formula, space group, method, energy of mixing from AlP and GaP in the F-43m structure [meV/atom]
GaAlP2, "P-4m2, #115", DFT (LDA), 2.814